r2SCAN run on PtAl2 (Fm-3m), fluorite-type structure, in tension along [111], other stresses relaxed finished: strain energy at 15% tensile strain = 121.5 meV per atom
r2SCAN run on TiN (Fm-3m), under (001)[110] shear, all other stress components relaxed finished: strain energy at 21% shear strain = 225.8 meV per atom, strain energy at 24.5% shear strain = 299.2 meV per atom, strain energy at 28% shear strain = 375.7 meV per atom, strain energy at 31.5% shear strain = 450.7 meV per atom
r2SCAN run on LiNbO3 (R3c), LiNbO3-type, uniaxial strain perpendicular to (0001), lateral lattice parameters fixed (remark: past the first instability in r2SCAN) finished: strain energy at 12% tensile strain = 93.3 meV per atom, strain energy at 15% tensile strain = 137.9 meV per atom, strain energy at 16.5% tensile strain = 161.7 meV per atom, strain energy at 18% tensile strain = 185.9 meV per atom, strain energy at 21% tensile strain = 233.9 meV per atom
r2SCAN run on Si (Fd-3m), tensile loading in the [100] direction, uniaxial stress state finished: strain energy at 1% tensile strain = 0.9 meV per atom, strain energy at 2.5% tensile strain = 5.4 meV per atom, strain energy at 5% tensile strain = 21.7 meV per atom, strain energy at 7.5% tensile strain = 48.9 meV per atom, strain energy at 10% tensile strain = 86.9 meV per atom, strain energy at 12.5% tensile strain = 135.4 meV per atom
r2SCAN run on Ru (P63/mmc), uniaxial strain ⊥ (10-10), zero transverse strain (remark: past the first instability in r2SCAN) finished: strain energy at 15% tensile strain = 379.4 meV per atom, strain energy at 18% tensile strain = 501.8 meV per atom, strain energy at 19.4% tensile strain = 561.6 meV per atom, strain energy at 21% tensile strain = 626.4 meV per atom, strain energy at 24% tensile strain = 749.0 meV per atom
r2SCAN run on ZnO (P63mc), hexagonal wurtzite, shear plane (10-10), shear direction [-12-10], cell otherwise free to deform finished: strain energy at 21% shear strain = 59.9 meV per atom, strain energy at 24.5% shear strain = 77.9 meV per atom, strain energy at 26.2% shear strain = 86.9 meV per atom, strain energy at 28% shear strain = 95.7 meV per atom
r2SCAN run on Si3N4 (P63/m), beta-Si3N4 structure type, [2-1-10] compression test, cell otherwise relaxed (remark: the structure may change to another form before the highest stress) finished: E_strain at 16% compressive strain = 256.3 meV per atom, E_strain at 16.2% compressive strain = 263.2 meV per atom, E_strain at 16.5% compressive strain = 270.7 meV per atom, E_strain at 17% compressive strain = 286.1 meV per atom, E_strain at 17.5% compressive strain = 301.7 meV per atom, E_strain at 18% compressive strain = 317.8 meV per atom
r2SCAN run on W (Im-3m), under (001)[100] shear, all other stress components relaxed finished: strain energy at 1.4% shear strain = 1.5 meV per atom, strain energy at 3.5% shear strain = 9.4 meV per atom, strain energy at 7% shear strain = 37.6 meV per atom, strain energy at 10.5% shear strain = 84.8 meV per atom, strain energy at 14% shear strain = 150.6 meV per atom, strain energy at 17.5% shear strain = 233.7 meV per atom
PBEsol run on Fe (Im-3m), tensile loading in the [100] direction, uniaxial stress state finished: strain energy at 15% tensile strain = 95.1 meV per atom, strain energy at 16.2% tensile strain = 107.6 meV per atom, strain energy at 17.5% tensile strain = 120.3 meV per atom, strain energy at 18.6% tensile strain = 130.9 meV per atom, strain energy at 20% tensile strain = 145.4 meV per atom, strain energy at 22.5% tensile strain = 169.4 meV per atom
r2SCAN run on TaN (P-6m2), WC-type, (0001)[1-100] shear, other stress components relaxed finished: strain energy at 1.4% shear strain = 1.7 meV per atom, strain energy at 3.5% shear strain = 10.3 meV per atom, strain energy at 7% shear strain = 40.6 meV per atom, strain energy at 10.5% shear strain = 88.7 meV per atom, strain energy at 14% shear strain = 150.0 meV per atom, strain energy at 15.9% shear strain = 185.4 meV per atom
r2SCAN run on InP (F-43m), in shear on (111) along [-1-12], other stresses relaxed (remark: past the first instability in r2SCAN) finished: strain energy at 31.5% shear strain = 251.1 meV per atom, strain energy at 35% shear strain = 302.9 meV per atom, strain energy at 36.8% shear strain = 328.4 meV per atom, strain energy at 38.5% shear strain = 353.4 meV per atom
r2SCAN run on AlN (P63mc), ordered alloy with B substituting for 1 of 8 Al atoms, wurtzite phase, neutral Al7BN8 cell with P3m1 symmetry, under uniaxial tensile stress in the [0001] direction finished: strain energy at 1% tensile strain = 1.1 meV per atom, strain energy at 2.5% tensile strain = 7.0 meV per atom, strain energy at 5% tensile strain = 28.0 meV per atom, strain energy at 6.2% tensile strain = 43.4 meV per atom, strain energy at 7.5% tensile strain = 61.9 meV per atom, strain energy at 8.1% tensile strain = 71.8 meV per atom
r2SCAN run on NiAl (Pm-3m), in tension along [111], other stresses relaxed (remark: past the first instability in r2SCAN) finished: strain energy at 30% tensile strain = 418.2 meV per atom
r2SCAN run on Nb (Im-3m), under (123)[11-1] shear, all other stress components relaxed (remark: the structure may change to another form before the highest stress) finished: strain energy at 17.5% shear strain = 54.6 meV per atom, strain energy at 21% shear strain = 83.5 meV per atom, strain energy at 24.5% shear strain = 117.9 meV per atom, strain energy at 26.2% shear strain = 136.7 meV per atom
r2SCAN run on LiTaO3 (R3c), LiNbO3-type, (11-20)[1-100] shear, other stress components relaxed finished: strain energy at 1.4% shear strain = 0.6 meV per atom, strain energy at 3.5% shear strain = 3.8 meV per atom, strain energy at 7% shear strain = 15.0 meV per atom, strain energy at 10.5% shear strain = 32.9 meV per atom, strain energy at 14% shear strain = 56.3 meV per atom
r2SCAN run on Ir (Fm-3m), in tension along [111], other stresses relaxed finished: strain energy at 1% tensile strain = 2.9 meV per atom, strain energy at 2.5% tensile strain = 17.4 meV per atom, strain energy at 5% tensile strain = 64.6 meV per atom, strain energy at 7.5% tensile strain = 135.4 meV per atom